Relaxed structures from a DFT study of these cases:
- tetrakis(dimethylamido)titanium adsorbed on a full inhibitor layer of acetylacetone (enol) (bound by Hacac + OH* → C5H7O2* + H2O; 2.0 per nm²) on amorphous TiO2 with 4.1 OH per nm²
- the reaction [C5H7O2]* + Ti(NMe2)4 → NMe2* + [C5H7O2]Ti(NMe2)3* (Ti(NMe2)4 = tetrakis(dimethylamido)titanium) at a full inhibitor layer of acetylacetone (enol) (bound by Hacac + OH* → C5H7O2* + H2O; 2.0 per nm²) on amorphous TiO2 with 4.1 OH per nm²
- the reaction O-H* + Ti(NMe2)4 → O-Ti(NMe2)3* + HNMe2 (Ti(NMe2)4 = tetrakis(dimethylamido)titanium) at a full inhibitor layer of acetylacetone (enol) (bound by Hacac + OH* → C5H7O2* + H2O; 2.0 per nm²) on amorphous TiO2 with 4.1 OH per nm²
- tetrakis(dimethylamido)titanium adsorbed on a full inhibitor layer of acetylacetone (enol) (bound by Hacac + OH* → C5H7O2* + H2O; 2.0 per nm²), less one molecule per cell, on amorphous TiO2 with 4.1 OH per nm²
- the reaction O-H* + Ti(NMe2)4 → O-Ti(NMe2)3* + HNMe2 (Ti(NMe2)4 = tetrakis(dimethylamido)titanium) at a full inhibitor layer of acetylacetone (enol) (bound by Hacac + OH* → C5H7O2* + H2O; 2.0 per nm²), less one molecule per cell, on amorphous TiO2 with 4.1 OH per nm²
- the reaction [C5H7O2]* + Ti(NMe2)4 → NMe2* + [C5H7O2]Ti(NMe2)3* (Ti(NMe2)4 = tetrakis(dimethylamido)titanium) at a full inhibitor layer of acetylacetone (enol) (bound by Hacac + OH* → C5H7O2* + H2O; 2.0 per nm²), less one molecule per cell, on amorphous TiO2 with 4.1 OH per nm²

They can include metastable forms and reference structures, such as a clean host or a free molecule. Learned potentials proposed many of the starting structures, and made any amorphous part.

A slab (C21H41N3O78Ti37), relaxed in r2SCAN+rVV10 with the first 47 atoms held:
180
Lattice="13 0 0 -6.5 11.2583 0 0 0 30" pbc="T T F"
O 7.145 3.862 6
O -3.152 5.491 6.403
O 4.19 3.112 6.476
O 3.922 0.177 6.751
Ti 8.773 4.061 6.781
O -2.293 8.465 6.923
O 9.6 2.466 7.042
Ti 5.65 3.967 7.07
Ti -2.344 6.75 7.475
Ti 3.905 1.723 7.724
O 5.365 5.664 7.66
Ti -2.189 10.043 7.885
O -0.652 6.258 7.987
Ti 9.406 1.253 8.396
O 8.118 4.448 8.43
O 4.618 8.38 8.356
O 4.009 11.092 8.418
O 5.609 2.754 8.466
O 7.615 0.843 8.588
O 2.293 1.978 8.579
O -0.467 9.516 8.633
O -3.709 9.711 8.83
Ti 5.281 6.845 9.042
O 4.681 0.531 9.054
O -3.212 6.684 9.059
O 7.301 7.459 9.077
O 1.489 4.777 9.332
O 6.505 10.214 9.357
Ti 4.756 9.804 9.48
Ti 6.247 1.338 9.596
Ti 8.244 5.801 9.605
Ti 0.101 5.889 9.558
Ti -5.105 9.102 9.731
O 9.809 2.031 9.945
O 3.756 6.204 9.909
Ti 1.299 1.832 10.098
Ti 0.307 9.35 10.187
O 2.165 9.78 10.227
O -0.526 1.768 10.281
O 6.402 5.481 10.282
O 0.693 7.411 10.531
Ti 2.87 4.807 10.566
O -1.097 5.112 10.661
O 4.293 3.589 10.766
O 5.373 8.192 10.752
O -0.17 11.157 10.923
O 1.778 0.325 10.963
O 6.783 2.564 11.131
Ti 10.985 1.423 11.204
O 8.89 5.046 11.161
O 1.801 3.089 11.332
O -1.345 8.972 11.302
O 4.386 10.733 11.252
Ti 5.8 4.255 11.443
O -4.437 8.774 11.44
Ti -2.454 4.959 11.823
Ti 2.698 10.106 11.962
O 10.665 3.071 12.149
O 1.92 5.508 12.102
O 8.834 0.719 12.204
O 4.617 5.584 12.298
Ti 1.501 7.3 12.294
O 3.113 8.117 12.312
Ti -2.854 8.593 12.265
Ti 5.083 7.512 12.366
O 0.955 9.337 12.428
O -2.437 6.786 12.471
Ti 2.185 0.097 12.73
Ti 7.522 1.83 12.718
Ti -0.7 10.394 12.689
O -2.658 10.568 12.754
O 6.804 6.954 12.912
O 11.862 1.213 13.118
Ti 1.842 3.428 13.203
O 6.206 3.944 13.376
O 5.543 9.022 13.352
O 6.383 0.687 13.539
O 2.221 1.684 13.548
O -5.55 10.415 13.648
O -2.156 4.804 13.771
Ti -1.494 3.003 13.869
O 0.462 6.856 13.877
Ti 7.321 8.375 13.9
O 0.234 3.637 13.968
H 0.192 5.925 13.951
O -3.748 8.216 13.982
O 3.539 10.383 14.038
Ti 5.405 10.825 13.991
Ti 4.674 5.045 14.116
O -0.976 9.191 14.104
O 8.314 2.709 14.164
O 3.149 4.11 14.271
Ti -2.938 6.483 14.356
O 4.353 6.812 14.487
O 8.54 5.638 14.939
H 7.514 0.323 15
Ti 7.365 4.308 14.998
H -3.132 9.972 15.185
H 2.768 0.383 15.347
O 1.597 8.721 15.287
O 10.697 2.533 15.407
Ti -0.225 8.15 15.376
O -1.762 7.029 15.54
O 6.778 7.967 15.529
O 8.252 0.364 15.642
O 5.813 5.088 15.638
Ti 2.87 9.811 15.713
O 5.71 11.179 15.684
Ti 9.007 2.096 15.946
C -3.385 10.761 15.894
Ti 5.17 7.241 16.124
O 4.28 8.793 16.321
H -2.453 11.047 16.395
O 7.898 3.384 16.523
H 2.702 3.393 16.63
H 0.288 3.758 16.671
O -0.54 9.569 16.729
N -4.398 10.316 16.831
H 3.343 1.769 16.879
H -3.452 8.446 16.919
Ti 0.598 0.167 17.004
N 1.264 1.928 17.099
O 0.171 7.005 17.105
H -0.771 2.453 17.213
C 2.593 2.477 17.224
O 3.769 6.316 17.284
C 0.221 2.897 17.352
C -4.044 9.114 17.555
O 9.636 1.588 17.697
O 2.521 10.215 17.654
O 6.317 6.826 17.763
H -4.935 8.564 17.855
C -0.685 9.564 17.998
H 6.428 0.322 18.207
H 1.792 5.079 18.177
H -1.531 5.322 18.178
C -0.474 7.135 18.186
H 2.822 2.723 18.272
H 5.679 9.265 18.26
H 4.701 0.068 18.432
H 0.28 3.281 18.383
C 3.813 5.68 18.381
H -3.445 9.336 18.449
C -0.811 10.907 18.646
H 8.121 5.112 18.674
C 6.209 5.966 18.692
C -0.786 8.389 18.737
N 6.528 11.107 18.803
C -0.929 5.892 18.892
C 2.746 10.25 18.89
C 9.763 1.406 18.955
C 2.489 5.322 18.975
C 4.999 5.378 19.059
C 6.032 9.795 19.147
H -0.089 5.262 19.176
H 3.348 8.252 19.158
C 7.484 5.627 19.4
H 11.198 2.881 19.451
H 9.535 3.446 19.497
H 2.102 6.209 19.485
H 1.65 8.551 19.502
C 9.559 0.182 19.576
C 2.658 8.954 19.632
H 6.806 9.178 19.629
H 0.773 1.587 19.707
C 10.183 2.605 19.747
H 2.56 4.512 19.7
H 8 6.543 19.693
H -0.68 10.853 19.725
H -1.529 6.12 19.772
H -1.134 8.445 19.76
H 5.192 9.87 19.849
H 4.96 4.738 19.929
C 0.382 0.605 19.978
H 7.328 4.986 20.267
H 1.152 0.086 20.57
H 9.715 0.127 20.644
H 12.512 0.746 20.64
H 2.889 9.052 20.692
H 10.161 2.421 20.82

A slab (C15H24O78Ti36), relaxed in r2SCAN+rVV10 with the first 47 atoms held:
153
Lattice="13 0 0 -6.5 11.2583 0 0 0 27.5" pbc="T T F"
O 7.145 3.862 6
O -3.152 5.491 6.403
O 4.19 3.112 6.476
O 3.922 0.177 6.751
Ti 8.773 4.061 6.781
O -2.293 8.465 6.923
O 9.6 2.466 7.042
Ti 5.65 3.967 7.069
Ti -2.344 6.75 7.476
Ti 3.905 1.723 7.724
O 5.365 5.664 7.66
Ti -2.189 10.043 7.885
O -0.652 6.258 7.987
Ti 9.406 1.253 8.396
O 8.118 4.448 8.43
O 4.618 8.38 8.356
O 4.009 11.092 8.418
O 5.609 2.754 8.466
O 7.615 0.843 8.588
O 2.293 1.978 8.579
O -0.467 9.516 8.633
O -3.709 9.711 8.83
Ti 5.281 6.845 9.042
O 4.681 0.531 9.054
O -3.212 6.684 9.059
O 7.301 7.459 9.077
O 1.489 4.777 9.332
O 6.505 10.214 9.357
Ti 4.756 9.804 9.48
Ti 6.247 1.338 9.596
Ti 8.244 5.801 9.605
Ti 0.101 5.889 9.558
Ti -5.105 9.102 9.731
O 9.809 2.031 9.945
O 3.756 6.204 9.909
Ti 1.299 1.832 10.098
Ti 0.307 9.35 10.187
O 2.165 9.78 10.227
O -0.526 1.768 10.281
O 6.402 5.481 10.282
O 0.693 7.411 10.531
Ti 2.87 4.807 10.566
O -1.097 5.112 10.661
O 4.293 3.589 10.766
O 5.373 8.192 10.752
O -0.17 11.157 10.923
O 1.778 0.325 10.963
O 6.796 2.558 11.131
Ti 10.984 1.425 11.192
O 8.9 5.047 11.161
O 1.803 3.084 11.342
O -1.39 8.983 11.252
O 4.397 10.729 11.262
Ti 5.807 4.239 11.434
O -4.37 8.81 11.443
Ti -2.453 4.975 11.839
Ti 2.68 10.124 11.949
O 10.693 3.077 12.13
O 1.922 5.526 12.093
O 8.838 0.747 12.174
O 4.63 5.576 12.274
Ti 1.512 7.307 12.296
O 3.111 8.14 12.281
Ti -2.798 8.6 12.341
Ti 5.073 7.495 12.362
O 0.934 9.353 12.412
O -2.452 6.772 12.54
Ti 2.163 0.064 12.732
Ti 7.56 1.871 12.743
Ti -0.706 10.434 12.652
O -2.657 10.639 12.762
O 6.784 6.941 12.989
O 11.917 1.2 13.063
Ti 1.832 3.374 13.212
O 6.204 3.918 13.365
O 5.515 9.015 13.35
O 6.414 0.688 13.543
O 2.17 1.635 13.581
O -5.565 10.367 13.682
O -2.214 4.764 13.81
Ti -1.512 3.017 13.861
O 0.575 6.914 13.948
O -1.165 9.043 13.882
Ti 5.445 10.818 13.861
O 0.223 3.624 13.98
Ti 7.271 8.337 14.019
O 3.501 10.426 13.954
O 8.409 2.742 14.148
Ti 4.653 5.068 14.103
H 0.359 5.977 14.081
O -3.819 8.161 14.073
O 3.163 4.065 14.234
Ti -2.967 6.462 14.441
O 4.292 6.859 14.38
H 7.349 0.468 15.012
Ti 7.317 4.274 14.991
O 8.572 5.564 15.086
O 1.382 9.098 15.201
Ti -0.345 8.232 15.302
O 10.747 2.317 15.35
O 5.789 5.13 15.582
O -1.682 6.938 15.57
O 6.563 7.992 15.62
Ti 2.777 10.047 15.588
O 5.593 11.183 15.62
O 8.085 0.455 15.665
H 11.801 0.843 15.795
Ti 9.008 2.103 16.044
Ti 4.884 7.323 16.105
O 7.573 3.159 16.424
O 3.896 8.806 16.393
O -0.942 9.706 16.476
H 2.309 3.453 16.577
O 3.378 6.001 16.653
O 0.445 7.489 17.084
O 9.831 0.438 17.204
H 5.978 1.035 17.186
H 1.286 4.73 17.215
C 2.177 4.135 17.423
C 3.37 5.039 17.479
C -0.384 10.201 17.516
O 9.769 3.132 17.596
H 4.544 0.313 17.902
C 5.635 0.299 17.92
O 5.574 6.79 17.883
H 5.421 9.99 17.931
H -1.262 4.808 18.049
C 10.748 0.475 18.118
C 0.886 8.166 18.055
C 10.796 2.933 18.312
H 2.055 3.549 18.333
C 0.589 9.53 18.256
C 4.414 4.801 18.386
C 5.479 5.683 18.525
C 11.294 1.66 18.604
H 2.775 7.448 18.671
C 4.745 10.439 18.663
H 7.442 5.01 18.819
H 3.92 9.738 18.792
H 6 0.59 18.903
C -1.566 4.163 18.878
H 4.38 3.919 19.009
C 1.751 7.46 19.056
H 0.988 10.017 19.134
H 1.43 6.425 19.162
H -0.894 1.58 19.312
C 6.618 5.373 19.443
H -0.707 3.936 19.506
H -2.307 4.725 19.45
H 5.272 10.587 19.603
H 6.957 6.28 19.943
H 1.747 7.958 20.024
H 6.367 4.603 20.169

A slab (C23H48N4O78Ti37), relaxed in r2SCAN+rVV10 with the first 47 atoms held:
190
Lattice="13 0 0 -6.5 11.2583 0 0 0 30" pbc="T T F"
O 7.145 3.862 6
O -3.152 5.491 6.403
O 4.19 3.112 6.476
O 3.922 0.177 6.751
Ti 8.773 4.061 6.781
O -2.293 8.465 6.923
O 9.6 2.466 7.042
Ti 5.65 3.967 7.07
Ti -2.344 6.75 7.475
Ti 3.905 1.723 7.724
O 5.365 5.664 7.66
Ti -2.189 10.043 7.885
O -0.652 6.258 7.987
Ti 9.406 1.253 8.396
O 8.118 4.448 8.43
O 4.618 8.38 8.356
O 4.009 11.092 8.418
O 5.609 2.754 8.466
O 7.615 0.843 8.588
O 2.293 1.978 8.579
O -0.467 9.516 8.633
O -3.709 9.711 8.83
Ti 5.281 6.845 9.042
O 4.681 0.531 9.054
O -3.212 6.684 9.059
O 7.301 7.459 9.077
O 1.489 4.777 9.332
O 6.505 10.214 9.357
Ti 4.756 9.804 9.48
Ti 6.247 1.338 9.596
Ti 8.244 5.801 9.605
Ti 0.101 5.889 9.558
Ti -5.105 9.102 9.731
O 9.809 2.031 9.945
O 3.756 6.204 9.909
Ti 1.299 1.832 10.098
Ti 0.307 9.35 10.187
O 2.165 9.78 10.227
O -0.526 1.768 10.281
O 6.402 5.481 10.282
O 0.693 7.411 10.531
Ti 2.87 4.807 10.566
O -1.097 5.112 10.661
O 4.293 3.589 10.766
O 5.373 8.192 10.752
O -0.17 11.157 10.923
O 1.778 0.325 10.963
Ti 10.982 1.434 11.201
O 6.786 2.55 11.167
O 8.905 5.044 11.157
O -1.396 8.983 11.19
O 4.407 10.738 11.269
O 1.793 3.078 11.354
Ti 5.803 4.238 11.439
O -4.365 8.808 11.437
Ti -2.452 4.944 11.838
Ti 2.681 10.119 11.947
O 1.898 5.53 12.083
O 8.829 0.747 12.216
O 10.629 3.059 12.173
O 4.604 5.555 12.27
Ti 1.505 7.302 12.309
O 3.108 8.132 12.273
Ti -2.768 8.597 12.302
Ti 5.072 7.467 12.351
O 0.945 9.369 12.41
O -2.435 6.762 12.511
Ti -0.698 10.446 12.633
Ti 2.183 0.051 12.719
O -2.635 10.641 12.739
Ti 7.548 1.868 12.79
O 6.809 6.914 12.936
O 11.882 1.213 13.064
Ti 1.776 3.335 13.23
O 5.551 8.972 13.349
O 6.164 3.943 13.394
O 6.401 0.67 13.569
O 2.149 1.604 13.599
O -5.542 10.323 13.631
O -2.218 4.762 13.817
O -1.15 8.971 13.753
Ti 5.483 10.798 13.789
Ti -1.59 2.984 13.938
O 3.544 10.365 13.917
O 0.169 3.557 14.024
O 0.606 6.951 13.993
Ti 7.303 8.289 13.974
Ti 4.619 5.044 14.103
H 0.327 6.03 14.109
O -3.785 8.181 14.054
O 3.123 4.04 14.21
O 8.272 2.742 14.259
O 4.335 6.854 14.318
Ti -2.922 6.482 14.391
O 8.528 5.643 14.933
H 7.449 0.427 14.953
Ti 7.335 4.333 14.994
Ti -0.422 8.337 15.305
O 1.304 9.116 15.311
O 10.651 2.344 15.448
O 8.235 0.422 15.543
O -1.639 6.912 15.549
Ti 2.827 9.988 15.542
O 5.751 11.246 15.505
O 5.776 5.182 15.602
O 6.642 7.94 15.625
H 11.849 0.858 15.706
O -1.654 9.763 16.036
Ti 4.968 7.257 16.054
Ti 8.93 2.026 16.291
O 3.957 8.751 16.251
O 3.299 6.023 16.416
H 1.46 4.381 16.496
H -4.321 10.239 16.497
H 3.234 0.382 16.558
O 7.723 3.439 16.598
H 6.022 1.459 16.731
O 10.102 0.234 17.05
H 5.209 3.367 17.104
H 0.502 5.737 17.112
C -2.343 9.8 17.108
C -3.525 10.717 17.08
H 9.704 5.177 17.244
H 0.054 11.094 17.163
C 1.352 5.08 17.325
O -0.091 8.079 17.321
C 2.588 5.913 17.446
H 8.808 6.701 17.386
C 6.424 0.853 17.543
H 5.776 9.796 17.536
C 11.07 0.243 17.895
O 9.821 2.876 17.923
N 7.694 1.372 18.044
C 9.273 5.88 17.952
O 5.142 7.044 18.022
C 4.736 3.381 18.082
H 4.037 4.219 18.087
H -3.906 10.936 18.077
H 4.144 2.459 18.203
C -2.024 9.057 18.245
H 5.674 0.816 18.345
H 1.149 4.543 18.251
C -0.865 8.281 18.311
C 5.17 10.217 18.34
H -1.138 4.542 18.39
H 1.9 10.666 18.443
C 11.585 1.417 18.462
C 10.959 2.654 18.467
H -2.906 6.331 18.534
H 4.377 9.5 18.54
C 2.945 6.495 18.682
Ti 7.598 3.433 18.806
N 8.314 5.238 18.814
C 4.225 6.971 18.92
C 8.19 0.354 18.963
H -0.516 1.316 19.052
N 5.706 3.538 19.148
H -2.641 9.154 19.127
C -1.418 3.817 19.159
H 7.247 7.013 19.195
H 5.785 10.365 19.225
H 9.089 0.683 19.483
H 2.263 6.408 19.516
H -0.254 6.606 19.478
C -0.444 7.672 19.616
H 7.429 0.118 19.715
H -0.54 3.537 19.736
C 7.767 6.21 19.733
H -2.156 4.306 19.791
H 0.498 8.13 19.928
H 4.236 4.478 20.318
H 8.565 6.678 20.335
C 4.613 7.367 20.316
H 5.369 8.149 20.296
C 5.011 3.704 20.403
H 7.06 5.743 20.419
H -1.191 7.814 20.395
H 4.49 2.779 20.704
N 8.04 3.085 20.675
H 5.043 6.506 20.833
H 6.607 1.559 20.89
H 3.743 7.702 20.881
H 9.365 4.67 21.022
H 5.698 3.981 21.202
C 7.417 2.029 21.447
C 8.966 3.794 21.527
H 8.136 1.246 21.735
H 9.809 3.156 21.842
H 6.994 2.428 22.381
H 8.469 4.133 22.451

A slab (C23H48N4O78Ti37), relaxed in r2SCAN+rVV10 with the first 47 atoms held:
190
Lattice="13 0 0 -6.5 11.2583 0 0 0 30" pbc="T T F"
O 7.145 3.862 6
O -3.152 5.491 6.403
O 4.19 3.112 6.476
O 3.922 0.177 6.751
Ti 8.773 4.061 6.781
O -2.293 8.465 6.923
O 9.6 2.466 7.042
Ti 5.65 3.967 7.07
Ti -2.344 6.75 7.475
Ti 3.905 1.723 7.724
O 5.365 5.664 7.66
Ti -2.189 10.043 7.885
O -0.652 6.258 7.987
Ti 9.406 1.253 8.396
O 8.118 4.448 8.43
O 4.618 8.38 8.356
O 4.009 11.092 8.418
O 5.609 2.754 8.466
O 7.615 0.843 8.588
O 2.293 1.978 8.579
O -0.467 9.516 8.633
O -3.709 9.711 8.83
Ti 5.281 6.845 9.042
O 4.681 0.531 9.054
O -3.212 6.684 9.059
O 7.301 7.459 9.077
O 1.489 4.777 9.332
O 6.505 10.214 9.357
Ti 4.756 9.804 9.48
Ti 6.247 1.338 9.596
Ti 8.244 5.801 9.605
Ti 0.101 5.889 9.558
Ti -5.105 9.102 9.731
O 9.809 2.031 9.945
O 3.756 6.204 9.909
Ti 1.299 1.832 10.098
Ti 0.307 9.35 10.187
O 2.165 9.78 10.227
O -0.526 1.768 10.281
O 6.402 5.481 10.282
O 0.693 7.411 10.531
Ti 2.87 4.807 10.566
O -1.097 5.112 10.661
O 4.293 3.589 10.766
O 5.373 8.192 10.752
O -0.17 11.157 10.923
O 1.778 0.325 10.963
Ti 10.982 1.434 11.201
O 6.785 2.548 11.166
O 8.904 5.044 11.158
O -1.397 8.985 11.19
O 4.406 10.738 11.27
O 1.794 3.077 11.354
Ti 5.805 4.236 11.437
O -4.366 8.805 11.435
Ti -2.452 4.945 11.837
Ti 2.678 10.122 11.947
O 1.901 5.53 12.085
O 8.823 0.75 12.219
O 10.627 3.059 12.173
O 4.608 5.554 12.27
Ti 1.505 7.302 12.308
O 3.107 8.133 12.275
Ti -2.77 8.597 12.301
Ti 5.07 7.468 12.351
O 0.943 9.369 12.408
O -2.434 6.763 12.511
Ti -0.7 10.447 12.63
Ti 2.182 0.055 12.719
O -2.637 10.641 12.74
Ti 7.543 1.871 12.795
O 6.808 6.916 12.936
O 11.885 1.215 13.061
Ti 1.78 3.339 13.23
O 6.174 3.938 13.391
O 5.547 8.97 13.352
O 6.396 0.671 13.568
O 2.147 1.607 13.601
O -5.543 10.323 13.626
O -2.217 4.763 13.817
O -1.151 8.97 13.752
Ti 5.483 10.799 13.784
Ti -1.586 2.986 13.935
O 3.542 10.37 13.916
O 0.172 3.563 14.022
O 0.604 6.95 13.991
Ti 7.302 8.289 13.972
Ti 4.626 5.04 14.101
H 0.332 6.027 14.109
O -3.785 8.182 14.052
O 3.128 4.042 14.212
O 8.269 2.73 14.277
O 4.333 6.848 14.324
Ti -2.921 6.484 14.389
O 8.529 5.645 14.928
H 7.443 0.421 14.965
Ti 7.341 4.332 15.002
Ti -0.422 8.337 15.302
O 1.307 9.113 15.303
O 10.656 2.346 15.443
O -1.638 6.913 15.548
Ti 2.825 9.988 15.54
O 5.753 11.249 15.499
O 8.227 0.416 15.556
O 5.779 5.175 15.603
O 6.642 7.939 15.623
H 11.852 0.862 15.696
O -1.648 9.762 16.037
Ti 4.97 7.259 16.055
O 3.958 8.751 16.25
Ti 8.932 2.029 16.285
O 3.312 6.02 16.444
H -4.275 10.283 16.426
H 3.27 0.416 16.639
O 7.741 3.453 16.607
H 1.492 4.36 16.573
H 6.019 1.523 16.757
O 10.108 0.239 17.042
H 0.528 5.734 17.134
C -2.331 9.805 17.113
C -3.515 10.719 17.084
H 5.249 3.452 17.186
H 9.744 5.182 17.227
H 0.019 11.141 17.164
O -0.081 8.08 17.319
C 1.375 5.085 17.378
H 8.842 6.702 17.373
C 2.609 5.923 17.48
H 5.787 9.801 17.53
C 6.417 0.898 17.557
C 11.078 0.248 17.885
O 9.833 2.878 17.918
C 9.321 5.888 17.937
N 7.704 1.383 18.049
O 5.165 7.057 18.025
H -3.948 10.872 18.071
C 4.796 3.451 18.174
H 4.113 4.3 18.214
H 4.19 2.537 18.286
H 1.163 4.581 18.319
C -0.843 8.294 18.314
C -2.001 9.074 18.254
C 5.176 10.221 18.331
H 5.677 0.869 18.368
C 11.598 1.421 18.449
H -1.113 4.539 18.374
H 1.887 10.661 18.404
C 10.973 2.657 18.458
H -2.851 6.348 18.5
H 4.382 9.505 18.528
C 2.973 6.52 18.707
Ti 7.673 3.44 18.834
N 8.383 5.247 18.822
C 8.191 0.341 18.944
C 4.256 6.992 18.932
H -0.5 1.317 19.034
C -1.4 3.82 19.145
H -2.61 9.176 19.14
N 5.791 3.566 19.223
H 7.27 6.998 19.19
H 5.786 10.371 19.219
H 9.097 0.648 19.466
H 2.299 6.438 19.548
H -0.233 6.627 19.493
C -0.411 7.696 19.621
H 7.431 0.1 19.695
H -0.526 3.537 19.727
C 7.832 6.228 19.731
H -2.138 4.317 19.771
H 0.539 8.149 19.916
H 8.636 6.737 20.292
C 4.659 7.396 20.322
H 5.383 8.207 20.288
H 4.353 4.497 20.441
H -1.147 7.854 20.407
C 5.129 3.721 20.497
H 7.167 5.758 20.456
N 8.154 3.091 20.693
H 4.615 2.795 20.805
H 5.139 6.551 20.819
H 6.735 1.553 20.912
H 3.792 7.69 20.911
H 9.44 4.707 21.046
H 5.837 3.99 21.28
C 7.55 2.022 21.462
C 9.067 3.816 21.545
H 8.277 1.242 21.732
H 9.928 3.197 21.849
H 7.135 2.409 22.405
H 8.568 4.133 22.475

A slab (C18H42N4O77Ti37), relaxed in r2SCAN+rVV10 with the first 47 atoms held:
178
Lattice="13 0 0 -6.5 11.2583 0 0 0 30" pbc="T T F"
O 7.145 3.862 6
O -3.152 5.491 6.403
O 4.19 3.112 6.476
O 3.922 0.177 6.751
Ti 8.773 4.061 6.781
O -2.293 8.465 6.923
O 9.6 2.466 7.042
Ti 5.65 3.967 7.07
Ti -2.344 6.75 7.475
Ti 3.905 1.723 7.724
O 5.365 5.664 7.66
Ti -2.189 10.043 7.885
O -0.652 6.258 7.987
Ti 9.406 1.253 8.396
O 8.118 4.448 8.43
O 4.618 8.38 8.356
O 4.009 11.092 8.418
O 5.609 2.754 8.466
O 7.615 0.843 8.588
O 2.293 1.978 8.579
O -0.467 9.516 8.633
O -3.709 9.711 8.83
Ti 5.281 6.845 9.042
O 4.681 0.531 9.054
O -3.212 6.684 9.059
O 7.301 7.459 9.077
O 1.489 4.777 9.332
O 6.505 10.214 9.357
Ti 4.756 9.804 9.48
Ti 6.247 1.338 9.596
Ti 8.244 5.801 9.605
Ti 0.101 5.889 9.558
Ti -5.105 9.102 9.731
O 9.809 2.031 9.945
O 3.756 6.204 9.909
Ti 1.299 1.832 10.098
Ti 0.307 9.35 10.187
O 2.165 9.78 10.227
O -0.526 1.768 10.281
O 6.402 5.481 10.282
O 0.693 7.411 10.531
Ti 2.87 4.807 10.566
O -1.097 5.112 10.661
O 4.293 3.589 10.766
O 5.373 8.192 10.752
O -0.17 11.157 10.923
O 1.778 0.325 10.963
O 6.773 2.568 11.078
Ti 10.993 1.436 11.205
O 8.893 5.046 11.159
O 1.801 3.085 11.344
O -1.404 8.997 11.267
O 4.378 10.741 11.256
Ti 5.803 4.266 11.445
O -4.409 8.782 11.445
Ti -2.456 4.967 11.831
Ti 2.691 10.118 11.953
O 10.674 3.077 12.149
O 1.947 5.511 12.11
O 8.765 0.704 12.163
O 4.659 5.581 12.342
Ti 1.504 7.301 12.304
O 3.115 8.118 12.347
Ti -2.851 8.592 12.339
Ti 5.086 7.518 12.375
O 0.927 9.331 12.407
O -2.465 6.783 12.511
Ti -0.74 10.375 12.636
Ti 2.161 0.099 12.734
Ti 7.441 1.805 12.661
O -2.694 10.606 12.777
O 6.8 6.955 12.975
O 11.924 1.244 13.089
Ti 1.888 3.43 13.212
O 6.316 3.912 13.327
O 5.512 9.006 13.394
O 6.254 0.708 13.482
O 2.205 1.678 13.578
O -5.526 10.375 13.692
O -2.153 4.794 13.776
Ti -1.44 3.007 13.857
O 0.505 6.863 13.901
O -1.154 9.06 13.935
O 0.288 3.67 13.993
H 0.26 5.928 14.001
Ti 7.279 8.351 13.997
O 3.487 10.455 13.988
Ti 5.475 10.846 13.98
O 8.353 2.595 14.102
O -3.8 8.179 14.069
Ti 4.775 5.015 14.168
O 3.25 4.067 14.259
Ti -2.936 6.453 14.413
O 4.427 6.77 14.585
H 7.122 0.317 14.937
Ti 7.472 4.169 15.025
O 8.555 5.583 15.01
O 1.39 8.96 15.196
Ti -0.318 8.195 15.313
O 10.744 2.492 15.366
O 7.866 0.322 15.571
O -1.717 6.931 15.593
O 6.647 8.025 15.64
Ti 2.739 10.04 15.583
O 5.685 11.117 15.635
O 5.902 4.772 15.662
Ti 9.041 1.872 15.752
H -3.486 11.078 15.771
H 2.034 1.281 15.967
Ti 4.974 7.446 16.233
C 2.492 0.449 16.5
O 8.112 3.167 16.527
O 3.913 8.845 16.467
H -5.83 10.783 16.536
H 10.852 0.361 16.596
O -0.859 9.62 16.594
H -0.731 3.437 16.737
H 3.531 3.402 16.714
H -4.104 9.081 16.743
O 9.875 0.368 16.758
H 0.869 2.817 17.124
O 3.92 5.942 17.081
O 0.496 7.327 17.063
H 3.225 0.823 17.215
H 5.768 0.841 17.175
N -5.045 10.926 17.206
C -0.065 3.186 17.565
C -4.515 9.605 17.61
C -0.156 10.084 17.561
C 3.527 3.732 17.757
C 4.31 4.998 17.844
C 5.985 0.203 18.031
H 2.488 3.929 18.02
O 5.967 7.269 18.016
C 1.017 7.969 18.009
H 7.688 8.998 18.036
H 10.378 2.904 18.14
H 0.16 4.112 18.114
H 5.199 10.343 18.082
C 0.839 9.361 18.207
H -3.706 9.738 18.333
N -0.667 2.182 18.426
H 3.925 2.949 18.401
H 5.083 0.141 18.647
H 6.783 0.649 18.622
C 5.385 5.11 18.727
Ti 0.498 0.772 18.81
H 1.772 6.151 18.835
C 6.144 6.275 18.794
C 11.047 2.578 18.946
H 2.892 7.52 18.897
C 1.847 7.221 19.012
H 1.353 9.828 19.037
H 8.203 6.439 19.245
C 5.069 10.163 19.157
H 5.156 9.08 19.289
H 5.638 4.273 19.362
H 4.048 10.48 19.408
H 10.579 1.748 19.474
H -1.848 3.425 19.639
C 7.255 6.42 19.789
N 6.067 10.872 19.939
N 1.76 1.577 19.97
H 1.539 7.463 20.03
H -3.786 10.959 20.084
H 1.004 3.518 20.159
H 3.791 1.091 20.305
H 7.161 7.379 20.304
C 2.782 0.706 20.512
H 2.741 3.371 20.495
H 7.275 5.609 20.513
C 1.766 2.876 20.6
C 5.999 10.619 21.352
H 2.688 0.606 21.603
H 6.142 9.552 21.572
H 1.56 2.789 21.677
H 5.018 10.904 21.759
H -6.235 11.19 21.877
